Computed values

Sb_{Pb} in HPbOCl (space group Pnma) (1 in 8) was studied in LDA (remark: doubtful: it includes the strain energy of another functional's geometry), where its substitutional energy equals 1.98 eV.

P substituting for S in rock-salt CdS (space group Fm-3m) (1 in 16) was studied in PET-OMat-S (machine-learned potential), where its substitutional energy equals 1.92 eV.

Within PBE, Bi_{Sn} in MgCu4Sn (space group F-43m) (1 in 4) is found to have a substitutional energy of 0.57 eV.

Within LDA, Si_{Sb} in rhombohedral SbI3 (under -0.5% of biaxial strain in the (0001) plane, 1 in 8) (remark: doubtful: it includes the strain energy of another functional's geometry) is found to have a substitutional energy of 0.97 eV.

Within optB88-vdW, Zn substituting for Al in AlB2P3 (space group P3m1) (1 in 4) (remark: doubtful: it includes the strain energy of another functional's geometry) is found to have a substitutional energy of 0.67 eV.

Potassium at a substitutional site in body-centered cubic Rb (1/32 substitution) was studied in PBEsol, where its substitutional energy equals 0.01 eV.

P_{C} in Zr4Al2CN (space group P-3m1) (1 in 4) was studied in PBEsol, where its substitutional energy equals 0.20 eV.

Rb substituting for K in KBiF6 (space group Ia-3) (1 in 4) was studied in LDA, where its substitutional energy equals 0.08 eV.

P_{Si} in Sn7Si (space group P-43m) (1 in 4) was studied in PET-OMat-S (machine-learned potential), where its substitutional energy equals 0.00 eV.

Sn_{As} in In2GaAsSb2 (space group Pmn2_1) (1 in 4) was studied in PET-MAD-S 1.6 (machine-learned potential), where its substitutional energy equals 1.20 eV.

Within PBE, Zn_{Al} in ScGaAlInO6 (space group R3) (1 in 4) (remark: doubtful: it includes the strain energy of another functional's geometry) is found to have a substitutional energy of 5.82 eV.

A vanadium-on-tantalum substitution in TaNbC2 (space group R-3m) (1 in 7) was studied in r²SCAN, where its substitutional energy equals 0.47 eV.

P_{O} (3-fold site) in MgTiO3 (space group C2/m) (1 in 18) was studied in PBEsol, where its substitutional energy equals 7.10 eV.

P substituting for C in 2H-SiC (space group P63mc) (1 in 24) was studied in PBEsol, where its substitutional energy equals 2.89 eV.

Se substituting for As in Mg2AsH (space group P4/mmm) (1 in 8) was studied in SCAN (remark: doubtful: it includes the strain energy of another functional's geometry), where its substitutional energy equals -0.76 eV.

Sb_{Si} (site 1 of 3) in TiSi3C4 (space group P3m1) (1 in 12) was studied in LDA (remark: doubtful: it includes the strain energy of another functional's geometry), where its substitutional energy equals 3.16 eV.

Fe_{Al} (next to 6 Al and 6 Ti) in HfGa2-type TiAl2 (1 in 16) was studied in SevenNet-l3i5 (machine-learned potential), where its substitutional energy equals 0.58 eV.

Within PBE, Sb_{Hg} (site 2 of 3) in HgZnS2 (space group P3m1) (1 in 9) (remark: doubtful) is found to have a substitutional energy of 0.97 eV.

Sb_{Se} (site 3 of 6) in WMoTeSe3 (space group P1) (1 in 12) was studied in SCAN (remark: doubtful: it includes the strain energy of another functional's geometry), where its substitutional energy equals 2.00 eV.

Sr substituting for Ca in 6R-CaSi2 (space group R-3m) (1 in 8) was studied in r²SCAN, where its substitutional energy equals 0.14 eV.

Se_{As} (site 8 of 8) in Sc3B5As8 (space group Pm) (1 in 16) was studied in PBE (remark: doubtful: it includes the strain energy of another functional's geometry), where its substitutional energy equals -0.64 eV.

Ag_{Si} in GeSiO4 (space group C222_1) (1 in 4) was studied in PBE (remark: doubtful: it includes the strain energy of another functional's geometry), where its substitutional energy equals 10.72 eV.

Zn_{Al} in Zr10Al3Sb3 (space group P-62m) (1 in 6) was studied in MACE-MPA-0 (machine-learned potential), where its substitutional energy equals 0.53 eV.

Within revPBE, Ni substituting for Co in a sheet of NbCoTe2 (1 in 8) (remark: doubtful: it includes the strain energy of another functional's geometry) is found to have a substitutional energy of -0.37 eV.

As substituting for Sn in SnGe5Si2 (space group P3m1) (1 in 4) was studied in r²SCAN, where its substitutional energy equals 0.14 eV.

Bi substituting for Ge (6-fold site) in Ge2SiN4 (space group Imma) (1 in 8) was studied in PBE+D3 (remark: doubtful: it includes the strain energy of another functional's geometry), where its substitutional energy equals 5.51 eV.

Mn_{Fe} in FePd (space group R-3m) (1 in 16) was studied in MACE-MPA-0 (machine-learned potential), where its substitutional energy equals -0.15 eV.

Ga_{Si} (site 2 of 3) in Sn2Si3C5 (space group R3m) (1 in 9) was studied in PBE (remark: doubtful: it includes the strain energy of another functional's geometry), where its substitutional energy equals 1.51 eV.

Within PET-OMat-S (machine-learned potential), Ga_{Ti} in cubic SrTiO3 (space group Pm-3m) (1 in 8) is found to have a substitutional energy of 5.21 eV.

Within r²SCAN, P substituting for C in C (space group Fd-3m) (1 in 54) (remark: doubtful: it includes the strain energy of another functional's geometry) is found to have a substitutional energy of 6.46 eV.

Within PBE, Cl_{S} (site 3 of 5) in Zn6S5Se (space group P3m1) (1 in 20) is found to have a substitutional energy of 1.51 eV.

Within PBEsol, H_{O} (next to 2 Ta) in TaNbO5 (space group Pm) (1 in 20) is found to have a substitutional energy of 3.84 eV.